With r2SCAN-D4//ωB97X-D3(BJ), we obtain for the gas-phase dissociation Zr(OMe)4(PH3) → Zr(OMe)4 + PH3 (remark: not checked against measurements) a bond cleavage energy at 0 K of 0.11 eV.
With ωB97M-V//ωB97X-D3(BJ), we obtain for the gas-phase dissociation Ti(SiH3)(NMe2)3 → Ti(SiH3)(NMe2)2 + NMe2 (remark: not checked against measurements) a bond cleavage energy at 0 K of 3.47 eV.
With CCSD(T)//ωB97X-D3(BJ), we obtain for the gas-phase dissociation Rh(CO)(PMe3) → Rh(CO) + PMe3 (remark: not checked against measurements) a bond cleavage energy at 0 K of 1.91 eV.
With PBE0-D3(BJ)//ωB97X-D3(BJ), we obtain for dissociation of N,N'-dimethylacetamidinate from Mn(OH)(Me-amd) in the gas phase (Me-amd: N,N'-dimethylacetamidinato) (remark: not checked against measurements) a bond cleavage energy at 0 K of 3.70 eV.
With CCSD(T)//ωB97X-D3(BJ), we obtain for the gas-phase dissociation InMe2(NC4H8) → InMe(NC4H8) + CH3 (ligand: pyrrolidino) (remark: not checked against measurements) a bond cleavage energy at 0 K of 2.75 eV.
Calculations on the gas-phase dissociation YCl2(NHtBu) → YCl(NHtBu) + Cl with CCSD(T)//ωB97X-D3(BJ) (remark: not checked against measurements) yield a bond cleavage energy at 0 K of 5.38 eV.
Calculations on the gas-phase dissociation Mo(CO)5(thf) → Mo(CO)4(thf) + CO (thf: tetrahydrofuran) with ωB97M-V//ωB97X-D3(BJ) (remark: not checked against measurements) yield a bond cleavage energy at 0 K of 1.36 eV.
With PBE0-D3(BJ)//ωB97X-D3(BJ), we obtain for the gas-phase dissociation ZrH(vinyl)3 → Zr(vinyl)3 + H (remark: not checked against measurements) a bond cleavage energy at 0 K of 2.88 eV.
Calculations on the gas-phase dissociation W(vtms)(CO)4 → W(CO)4 + SiMe3(vinyl) (vtms: vinyltrimethylsilane) with B2GP-PLYP-D3(BJ)//ωB97X-D3(BJ) (remark: not checked against measurements) yield a bond cleavage energy at 0 K of 2.24 eV.
Calculations on the gas-phase dissociation Zr(GeH3)(NMe2)3 → Zr(NMe2)3 + GeH3 with r2SCAN-D4//ωB97X-D3(BJ) (remark: not checked against measurements) yield a bond cleavage energy at 0 K of 2.79 eV.
With ωB97M-V//ωB97X-D3(BJ), we obtain for homolysis of the MoOCl<sub>2</sub>(thf)–O bond in gas-phase MoO<sub>2</sub>Cl<sub>2</sub>(thf) (thf: tetrahydrofuran) (remark: not checked against measurements; a ground state's spin is unsure) a bond cleavage energy at 0 K of 5.27 eV.
With r2SCAN-D4//ωB97X-D3(BJ), we obtain for the gas-phase dissociation Sb(NEtMe)2(OH) → Sb(NEtMe)(OH) + NEtMe (remark: not checked against measurements) a bond cleavage energy at 0 K of 2.17 eV.
With PBE0-D3(BJ)//ωB97X-D3(BJ), we obtain for the gas-phase dissociation CrO2(OH)(OtBu) → CrO2(OtBu) + OH (remark: not checked against measurements; the double hybrid and the other functionals disagree) a bond cleavage energy at 0 K of 3.29 eV.
Calculations on the gas-phase dissociation La(NH2)(NEtMe)2 → La(NH2)(NEtMe) + NEtMe with r2SCAN-D4//ωB97X-D3(BJ) (remark: not checked against measurements) yield a bond cleavage energy at 0 K of 3.20 eV.
Calculations on the gas-phase dissociation Cr(CO)4(CNMe) → Cr(CO)4 + CNMe (CNMe: methyl isocyanide) with B2GP-PLYP-D3(BJ)//ωB97X-D3(BJ) (remark: not checked against measurements) yield a bond cleavage energy at 0 K of 2.11 eV.
With CCSD(T)//ωB97X-D3(BJ), we obtain for the gas-phase dissociation BMe2(OCH2CF3) → BMe(OCH2CF3) + CH3 (remark: not checked against measurements) a bond cleavage energy at 0 K of 4.41 eV.
Calculations on the gas-phase reaction SbCl<sub>3</sub>(C5H5N) → SbCl<sub>2</sub>(C5H5N) + Cl (py: pyridine) with ωB97M-V//ωB97X-D3(BJ) (remark: not checked against measurements) yield a bond cleavage energy at 0 K of 3.45 eV.
Calculations on the gas-phase dissociation WCl5(OSiMe3) → WCl5 + OSiMe3 with B2GP-PLYP-D3(BJ)//ωB97X-D3(BJ) (remark: not checked against measurements) yield a bond cleavage energy at 0 K of 3.91 eV.
Calculations on the gas-phase dissociation ScH(NEtMe)2 → Sc(NEtMe)2 + H with r2SCAN-D4//ωB97X-D3(BJ) (remark: not checked against measurements) yield a bond cleavage energy at 0 K of 3.06 eV.
With r2SCAN-D4//ωB97X-D3(BJ), we obtain for the gas-phase dissociation Y(NH2)(NMe2)2 → Y(NMe2)2 + NH2 (remark: not checked against measurements) a bond cleavage energy at 0 K of 3.93 eV.
Calculations on the gas-phase dissociation Fe(C2Me2)(CO)4 → Fe(CO)4 + MeC≡CMe (C2Me2: 2-butyne) with ωB97M-V//ωB97X-D3(BJ) (remark: not checked against measurements; the double hybrid and the other functionals disagree; a ground state's spin is unsure) yield a bond cleavage energy at 0 K of 0.99 eV.
Calculations on the gas-phase dissociation SbCl3(NHMe2) → SbCl3 + HNMe2 with ωB97M-V//ωB97X-D3(BJ) (remark: not checked against measurements) yield a bond cleavage energy at 0 K of 0.62 eV.
Calculations on the gas-phase dissociation Ti(OMe)4(AsH3) → Ti(OMe)3(AsH3) + OCH3 with r2SCAN-D4//ωB97X-D3(BJ) (remark: not checked against measurements) yield a bond cleavage energy at 0 K of 4.19 eV.
With CCSD(T)//ωB97X-D3(BJ), we obtain for the gas-phase dissociation TiCl3(NMe2) → TiCl2(NMe2) + Cl (remark: not checked against measurements; some of this molecule's thresholds have a large triples correction) a bond cleavage energy at 0 K of 4.28 eV.